PBEsol predicts that SnHg₂Zn₃S₆ (space group No. 5) has an average of the 6 shortest interatomic distances from the S site of 2.649 Å.